DFT results

Ge2ZnO2Cl2 (space group C2/m)
functional: TASK
electron effective mass: 0.64 electron masses

AsCaCd (space group C2/m, No. 12)
functional: OFR2
electron effective mass: 0.29 electron masses

AlGaSSe2 (space group P1)
functional: SG4
electron effective mass: 0.43 electron masses

CuO6V2 (space group P-1, No. 2), +2% [001] uniaxial strain, lateral dimensions fixed
functional: HISS
electron effective mass: 2.22 electron masses

ZnGeF6 (space group P-31c)
functional: DFT-HSE06
electron effective mass: 0.50 electron masses

Br2IPb (space group C2/m, No. 12)
functional: TASK
remark: doubtful
electron effective mass: 2.28 electron masses

B-O5V2 (space group C2/c, No. 15)
functional: DFT-PBEsol
remark: doubtful
electron effective mass: 1.21 electron masses

AuCs3PRb2Sb (space group R3m, No. 160)
functional: DFT-r2SCAN
electron effective mass: 0.24 electron masses